## CaIn₂O₂ (P-3m1, no. 164)
DFT (r2SCAN) results
formation energy: -1.73 eV per atom

## SrHgSb2O7 (Imma)
hybrid DFT (HSE06) results
theoretical band gap: 1.81 eV

## BaLaMnF7 (P21/c)
r²SCAN+U results
formation energy: -3.95 eV per atom

## YTiNb (Pm)
DFT (r2SCAN) results
density: 5.66 g/cm³
energy above competing phases: 65 meV/atom
cohesive energy: 5.01 eV/atom
states at Fermi level: 1.17 per eV per atom

## Ni₂CoO₃ (P6₃/mmc, no. 194)
r²SCAN+U results
bulk modulus: 205 GPa

## CuCoB2O5 (P42/mcm)
r²SCAN+U results
largest atomic moment: 2.50 μB
magnetisation: 0.20 T
lead of parallel spins over the best other order: -24 meV per magnetic atom

## HfMo₂O₆ (R32, no. 155)
DFT (r2SCAN) results
volume: 13.0 Å³ per atom

## BeGe₂P₂ (I-4m2, no. 119)
r²SCAN+rVV10 results
density: 3.91 g/cm³
energy above competing phases: 36 meV/atom
cohesive energy: 4.06 eV/atom